{"formula": "single Au atom on freestanding h-BN monolayer with a 21.8° tilt grain boundary of pentagon-heptagon (5-7) pairs containing B-B bonds", "xc": "rev-vdW-DF2 on r2SCAN+rVV10 geometries", "remark": "the same calculation in r2SCAN+rVV10 missed its lab check", "E_ads at the most favorable site, referenced to the isolated atom, positive for binding [eV]": 1.31, "ΔE_TS for atom permeation, referenced to the gas-phase atom [eV]": 3.28, "energy at the most stable site relative to an adatom on the pristine sheet [eV]": -0.94, "energy change from an adatom on the pristine sheet to the transition state for crossing the sheet [eV]": 3.65}
{"formula": "one N atom on free-standing monolayer h-BN with a single N vacancy", "case": "the relaxed defect's two sides differ, and one is called the upper", "xc": "r2SCAN+rVV10", "remark": "barely checked against measurements", "binding energy E_b at the lowest-energy site (with respect to the isolated atom, positive for binding) [eV]": 12.73, "energy relative to ½ N2 (at its deepest site) [eV]": -7.96, "energy relative to an adatom on the pristine sheet (at its deepest site) [eV]": -12.55}
{"formula": "copper", "sg": "Fm3̄m", "case": "Al_Cu-B_i pair, cell with 108 lattice sites, defect–defect distance 4.06 Å, 1 bridging host atom, B 6-fold coordinated to Cu", "xc": "RPBE on rescaled r2SCAN geometries", "remark": "not checked against measurements; the lone B has another site of nearly the same energy; may not be converged with the k-mesh", "binding energy E_b (positive values indicate an attractive interaction) [eV]": 0.021}
{"formula": "Al", "sg": "Fm-3m", "case": "O-S pair (interstitial O and S off-centre on a vacant Al site), 108-site supercell, 2.79 Å apart, sharing no host neighbours, O beside 3 Al, S beside 3 Al", "xc": "PBEsol on rescaled r2SCAN geometries", "remark": "not checked against measurements; takes r2SCAN's k-mesh correction, which is too large for this functional; may include binding to the vacancy beside S", "binding energy E_b (positive values indicate an attractive interaction) [eV]": 0.058}
{"formula": "rhodium", "sg": "Fm3̄m", "case": "pair of C atoms occupying interstitial sites, 108-atom host supercell, solutes separated by 4.67 Å, no host atom adjacent to both, 6 rhodium atoms around each carbon", "xc": "RPBE on rescaled r2SCAN geometries", "remark": "not checked against measurements", "binding energy E_b (positive values indicate an attractive interaction) [eV]": -0.020}
{"formula": "one Ni adatom on free-standing monolayer 1H-MoS₂ with a 21.8° pentagon/heptagon tilt grain boundary (Mo-Mo bonded)", "xc": "RPBE on r2SCAN+rVV10 geometries", "remark": "the same calculation in r2SCAN+rVV10 missed its lab check", "E_ads at the most favorable site, referenced to the isolated atom, positive for binding [eV]": 3.93, "ΔE_TS for atom permeation, referenced to the gas-phase atom [eV]": -2.82, "energy at the most stable site relative to an adatom on the pristine sheet [eV]": -1.29, "energy change from an adatom on the pristine sheet to the transition state for crossing the sheet [eV]": -0.17}
{"formula": "one Pd atom on free-standing monolayer 1H-MoS2 with two S vacancies, one in each face and as close as they can be", "xc": "rev-vdW-DF2 on r2SCAN+rVV10 geometries", "remark": "the same calculation in r2SCAN+rVV10 missed its lab check", "E_ads at the most favorable site, referenced to the isolated atom, positive for binding [eV]": 3.98, "ΔE_TS for atom permeation, referenced to the gas-phase atom [eV]": -0.25, "energy at the most stable site relative to an adatom on the pristine sheet [eV]": -1.64, "energy change from an adatom on the pristine sheet to the transition state for crossing the sheet [eV]": 2.10}
{"formula": "Sn single atom on suspended monolayer h-BN with a single V_B defect", "xc": "rev-vdW-DF2 on r2SCAN+rVV10 geometries", "remark": "the same calculation in r2SCAN+rVV10 missed its lab check", "E_ads at the most favorable site, referenced to the isolated atom, positive for binding [eV]": 7.51, "energy at the most stable site relative to an adatom on the pristine sheet [eV]": -6.99}
{"formula": "individual Na atom on a free-standing 1H-MoSe₂ membrane with a defect cut from its upper face by removing one Mo and three Se atoms bonded to it", "xc": "RPBE on r2SCAN+rVV10 geometries", "remark": "the same calculation in r2SCAN+rVV10 missed its lab check", "E_ads at the most favorable site, referenced to the isolated atom, positive for binding [eV]": 1.87, "ΔE_TS for atom permeation, referenced to the gas-phase atom [eV]": -0.63, "energy at the most stable site relative to an adatom on the pristine sheet [eV]": -1.33, "energy change from an adatom on the pristine sheet to the transition state for crossing the sheet [eV]": -0.08}
{"formula": "Pd adatom on a free-standing 1T-ZrS₂ monolayer containing a single top-layer S vacancy", "xc": "r2SCAN+rVV10", "remark": "this method missed its lab check", "E_ads at the most favorable site, referenced to the isolated atom, positive for binding [eV]": 4.75, "ΔE_TS for atom permeation, referenced to the gas-phase atom [eV]": -2.66, "energy at the most stable site relative to bulk Pd [eV]": -0.31, "transition-state energy for passing through the sheet, relative to bulk Pd [eV]": 1.78, "energy at the most stable site relative to an adatom on the pristine sheet [eV]": -0.80, "energy change from an adatom on the pristine sheet to the transition state for crossing the sheet [eV]": 1.29}
{"formula": "one Pb atom on suspended single-layer 1H-MoS₂ with a vacancy cluster of one Mo plus its six nearest-neighbour S atoms", "xc": "r2SCAN+rVV10", "remark": "this method missed its lab check; the empty opening is metastable", "E_ads at the most favorable site, referenced to the isolated atom, positive for binding [eV]": 6.85, "energy at the most stable site relative to bulk Pb [eV]": -3.75, "energy at the most stable site relative to an adatom on the pristine sheet [eV]": -5.74}
{"formula": "one Mo atom on free-standing monolayer 1H-MoS2 with a vacancy of one Mo and all its six S neighbours", "xc": "RPBE on r2SCAN+rVV10 geometries", "remark": "the same calculation in r2SCAN+rVV10 missed its lab check; the empty opening is metastable", "E_ads at the most favorable site, referenced to the isolated atom, positive for binding [eV]": 6.59, "ΔE_TS for atom permeation, referenced to the gas-phase atom [eV]": -5.81, "energy at the most stable site relative to an adatom on the pristine sheet [eV]": -5.77, "energy change from an adatom on the pristine sheet to the transition state for crossing the sheet [eV]": -4.99}
{"formula": "Bi single atom on suspended monolayer h-BN with a single V_N defect", "xc": "rev-vdW-DF2 on r2SCAN+rVV10 geometries", "remark": "the same calculation in r2SCAN+rVV10 missed its lab check", "E_ads at the most favorable site, referenced to the isolated atom, positive for binding [eV]": 3.50, "ΔE_TS for atom permeation, referenced to the gas-phase atom [eV]": 4.17, "energy at the most stable site relative to an adatom on the pristine sheet [eV]": -3.32, "energy change from an adatom on the pristine sheet to the transition state for crossing the sheet [eV]": 4.35}
{"formula": "single Mg adatom on a free-standing pristine GaSe monolayer", "xc": "HSE06+rVV10 on r2SCAN+rVV10 geometries", "remark": "the same calculation in r2SCAN+rVV10 missed its lab check", "E_ads at the most favorable site, referenced to the isolated atom, positive for binding [eV]": 0.41, "ΔE_TS for atom permeation, referenced to the gas-phase atom [eV]": 1.51}
{"formula": "one Pd atom on free-standing graphene with a trivacancy", "xc": "HSE06+rVV10 on r2SCAN+rVV10 geometries", "remark": "the same calculation in r2SCAN+rVV10 missed its lab check", "E_ads at the most favorable site, referenced to the isolated atom, positive for binding [eV]": 5.62, "energy at the most stable site relative to an adatom on the pristine sheet [eV]": -4.44}
{"formula": "one Ti atom on free-standing monolayer h-BN with a six-atom hole (one ring)", "xc": "RPBE on r2SCAN+rVV10 geometries", "remark": "the same calculation in r2SCAN+rVV10 missed its lab check", "E_ads at the most favorable site, referenced to the isolated atom, positive for binding [eV]": 6.42, "energy at the most stable site relative to an adatom on the pristine sheet [eV]": -6.05}
{"formula": "isolated Cs atom on a suspended pristine 1H-TaS₂ monolayer", "xc": "r2SCAN+rVV10 on rev-vdW-DF2 geometries", "remark": "this method missed its lab check; noisy, as this method makes the sheet falsely magnetic", "E_ads at the most favorable site, referenced to the isolated atom, positive for binding [eV]": 3.72, "ΔE_TS for atom permeation, referenced to the gas-phase atom [eV]": 9.30}
{"formula": "lone Pb atom on a substrate-free pristine 1T-PtSe₂ single layer", "xc": "rev-vdW-DF2 on r2SCAN+rVV10 geometries", "remark": "the same calculation in r2SCAN+rVV10 missed its lab check; may not be converged", "E_ads at the most favorable site, referenced to the isolated atom, positive for binding [eV]": 1.85, "ΔE_TS for atom permeation, referenced to the gas-phase atom [eV]": 0.67}
{"formula": "molybdenum", "sg": "Im3̄m", "case": "Ti_Mo–Ti_Mo defect pair, 108-site cell, d_pair = 4.47 Å, site-to-site distance 4.46 Å, 2 host neighbors in common", "xc": "r2SCAN", "remark": "this method missed its lab check on indium's pairs in Cu and Ag", "binding energy E_b (positive values indicate an attractive interaction) [eV]": -0.054}
{"formula": "one Ir atom on free-standing monolayer 1T-SnS2 with two S vacancies, one in each face and as close as they can be", "xc": "HSE06+rVV10 on r2SCAN+rVV10 geometries", "remark": "the same calculation in r2SCAN+rVV10 missed its lab check", "E_ads at the most favorable site, referenced to the isolated atom, positive for binding [eV]": 7.17, "ΔE_TS for atom permeation, referenced to the gas-phase atom [eV]": -4.63, "energy at the most stable site relative to an adatom on the pristine sheet [eV]": -1.80, "energy change from an adatom on the pristine sheet to the transition state for crossing the sheet [eV]": 0.74}
{"formula": "single Cr atom on freestanding graphene with a H-terminated four-atom hole (one C and its three neighbours), one H on each of 6 rim atoms", "xc": "RPBE on r2SCAN+rVV10 geometries", "remark": "the same calculation in r2SCAN+rVV10 missed its lab check", "E_ads at the most favorable site, referenced to the isolated atom, positive for binding [eV]": 0.99, "energy at the most stable site relative to an adatom on the pristine sheet [eV]": -1.04}
{"formula": "one Pd atom on suspended single-layer 1H-WSe₂ with a vacancy cluster of one W plus its six nearest-neighbour Se atoms", "xc": "HSE06+rVV10 on r2SCAN+rVV10 geometries", "remark": "the same calculation in r2SCAN+rVV10 missed its lab check; the empty opening is metastable", "E_ads at the most favorable site, referenced to the isolated atom, positive for binding [eV]": 4.52, "ΔE_TS for atom permeation, referenced to the gas-phase atom [eV]": -4.47, "energy at the most stable site relative to an adatom on the pristine sheet [eV]": -2.63, "energy change from an adatom on the pristine sheet to the transition state for crossing the sheet [eV]": -2.59}
{"formula": "individual W atom on a free-standing 1H-MoSe₂ membrane with a defect cut from its upper face by removing one Mo and three Se atoms bonded to it", "xc": "RPBE on r2SCAN+rVV10 geometries", "remark": "the same calculation in r2SCAN+rVV10 missed its lab check", "E_ads at the most favorable site, referenced to the isolated atom, positive for binding [eV]": 7.88, "ΔE_TS for atom permeation, referenced to the gas-phase atom [eV]": -5.19, "energy at the most stable site relative to an adatom on the pristine sheet [eV]": -6.90, "energy change from an adatom on the pristine sheet to the transition state for crossing the sheet [eV]": -4.21}
{"formula": "one aluminum atom on free-standing graphene with a double vacancy whose 4 edge atoms are replaced by oxygen", "xc": "RPBE on r2SCAN+rVV10 geometries", "remark": "the same calculation in r2SCAN+rVV10 missed its lab check", "E_ads at the most favorable site, referenced to the isolated atom, positive for binding [eV]": 1.16, "ΔE_TS for atom permeation, referenced to the gas-phase atom [eV]": 0.33, "energy at the most stable site relative to an adatom on the pristine sheet [eV]": -0.51, "energy change from an adatom on the pristine sheet to the transition state for crossing the sheet [eV]": 0.98}
{"formula": "single Ti atom on free-standing graphene with a six-atom vacancy (one ring removed) whose 6 edge atoms are each terminated by one F", "xc": "r2SCAN+rVV10", "remark": "this method missed its lab check; a lower state that displaces an atom of the sheet isn't counted", "E_ads at the most favorable site, referenced to the isolated atom, positive for binding [eV]": 1.85, "energy at the most stable site relative to bulk Ti [eV]": 3.02, "energy at the most stable site relative to an adatom on the pristine sheet [eV]": -0.35}
{"formula": "one Mo atom on free-standing graphene with a V_1 defect (single C vacancy)", "xc": "rev-vdW-DF2 on r2SCAN+rVV10 geometries", "remark": "the same calculation in r2SCAN+rVV10 missed its lab check", "E_ads at the most favorable site, referenced to the isolated atom, positive for binding [eV]": 7.60, "ΔE_TS for atom permeation, referenced to the gas-phase atom [eV]": -3.37, "energy at the most stable site relative to an adatom on the pristine sheet [eV]": -7.25, "energy change from an adatom on the pristine sheet to the transition state for crossing the sheet [eV]": -3.01}
{"formula": "single Ag adatom on a free-standing h-BN monolayer containing a divacancy", "xc": "HSE06+rVV10 on r2SCAN+rVV10 geometries", "remark": "the same calculation in r2SCAN+rVV10 missed its lab check", "E_ads at the most favorable site, referenced to the isolated atom, positive for binding [eV]": 4.21, "ΔE_TS for atom permeation, referenced to the gas-phase atom [eV]": -4.12, "energy at the most stable site relative to an adatom on the pristine sheet [eV]": -4.03, "energy change from an adatom on the pristine sheet to the transition state for crossing the sheet [eV]": -3.94}
{"formula": "K single atom + 2 V_S (adjacent, both top layer) in free-standing 1H-MoS₂ monolayer", "xc": "HSE06+rVV10 on r2SCAN+rVV10 geometries", "remark": "the same calculation in r2SCAN+rVV10 missed its lab check", "E_ads at the most favorable site, referenced to the isolated atom, positive for binding [eV]": 3.08, "ΔE_TS for atom permeation, referenced to the gas-phase atom [eV]": 6.13, "energy at the most stable site relative to an adatom on the pristine sheet [eV]": -1.16, "energy change from an adatom on the pristine sheet to the transition state for crossing the sheet [eV]": 8.04}
{"formula": "one Cr atom on free-standing monolayer h-BN with a six-atom hole (one ring)", "xc": "rev-vdW-DF2 on r2SCAN+rVV10 geometries", "remark": "the same calculation in r2SCAN+rVV10 missed its lab check", "E_ads at the most favorable site, referenced to the isolated atom, positive for binding [eV]": 4.60, "energy at the most stable site relative to an adatom on the pristine sheet [eV]": -4.35}
{"formula": "one Co atom on free-standing monolayer 1H-WSe2 with one Se vacancy in the upper face", "xc": "rev-vdW-DF2 on r2SCAN+rVV10 geometries", "remark": "the same calculation in r2SCAN+rVV10 missed its lab check", "E_ads at the most favorable site, referenced to the isolated atom, positive for binding [eV]": 4.02, "ΔE_TS for atom permeation, referenced to the gas-phase atom [eV]": -1.37, "energy at the most stable site relative to an adatom on the pristine sheet [eV]": -1.95, "energy change from an adatom on the pristine sheet to the transition state for crossing the sheet [eV]": 0.70}
{"formula": "single Fe atom on S-deficient freestanding monolayer 1T-TiS₂, with a closest pair of S atoms removed from the top and bottom surfaces", "xc": "rev-vdW-DF2 on r2SCAN+rVV10 geometries", "remark": "the same calculation in r2SCAN+rVV10 missed its lab check; includes a lasting relaxation of the sheet; the empty opening is metastable", "E_ads at the most favorable site, referenced to the isolated atom, positive for binding [eV]": 4.43, "ΔE_TS for atom permeation, referenced to the gas-phase atom [eV]": -2.78, "energy at the most stable site relative to an adatom on the pristine sheet [eV]": 0.02, "energy change from an adatom on the pristine sheet to the transition state for crossing the sheet [eV]": 1.67}
{"formula": "lone potassium atom on a free-standing one-layer GaS membrane with one missing S atom in the top face", "xc": "rev-vdW-DF2 on r2SCAN+rVV10 geometries", "remark": "the same calculation in r2SCAN+rVV10 missed its lab check", "E_ads at the most favorable site, referenced to the isolated atom, positive for binding [eV]": 2.10, "energy at the most stable site relative to an adatom on the pristine sheet [eV]": -0.95}